First-principles data

[r2SCAN+rVV10] FeNb4Te4 (Pbam): formation energy per atom = -0.46 eV atom⁻¹
[r2SCAN+rVV10] BiZnO₂F (P2₁/m): effective mass of electrons along the crystallographic b axis = 0.62 m_0, effective mass of electrons at an angle of 20° to the crystallographic c axis = 0.63 m_0, effective mass of conduction electrons along a direction inclined 20° to the reciprocal lattice vector a* = 1.5 m_0